Calculations on oxygen vacancy near the a-SiO₂/a-InGaZnO₄ interface (4.2 Å into the amorphous InGaZnO4 from interface 1, at a site bonded to 1 Ga + 2 In) with DFT-HSE06 (remark: one site in one model; the glass itself may hold the carrier; a nearby site is lower; a lower state of another sort isn't counted; not converged with the cell's size; a lower structure may be missing; this method missed its lab check) yield a +2/0 CTL referenced to the VBM of amorphous InGaZnO₄ of 2.50 eV, an E_CBM(a-InGaZnO₄) − ε(+2/0) of 0.12 eV, a +2/0 CTL referenced to the VBM of amorphous SiO₂ of 2.87 eV and an E_CBM(a-SiO₂) − ε(+2/0) of 4.61 eV.
Calculations on defect complex V_O + 2 H near the heterointerface of an amorphous Al₂O₃ film on amorphous InGaZnO₄ (0.7 Å into the amorphous InGaZnO4 from interface 2) with HISS (remark: one site in one model; the glass itself may hold the carrier; the passivant doesn't stay bonded at the defect; an unsure charge correction; its depth differs with its charge; the same calculation in HSE06 missed its lab check) yield a +4/+2 CTL referenced to the VBM of amorphous InGaZnO₄ of 3.38 eV.
With DFT-HSE06, we obtain for an O vacancy near the interface of amorphous HfO2 on amorphous InGaZnO4 (4.3 Å into the amorphous HfO2 from interface 1, at a site bonded to 3 Hf) (remark: one site in one model; one charge is only metastable; a nearby site is lower; a lower state of another sort isn't counted; includes a wider rearrangement of the stack; a charge may be bound only by the small cell; a lower structure may be missing; this method missed its lab check) a +2/0 CTL referenced to the VBM of amorphous InGaZnO₄ of 4.22 eV, an E_CBM(a-InGaZnO₄) − ε(+2/0) of -1.60 eV, a +2/0 CTL referenced to the VBM of amorphous HfO₂ of 3.85 eV and an E_CBM(a-HfO₂) − ε(+2/0) of 1.71 eV.